compound, space group, theory, remark, excess enthalpy over a mechanical mixture of C2/m ZrTiS4 and C2/m HfTiS4 [meV atom⁻¹]
triclinic ordered Hf0.25Zr0.25Ti0.5S2, P-1, r2SCAN+rVV10+SOC, doubtful: it includes the strain energy of another functional's geometry, 0.182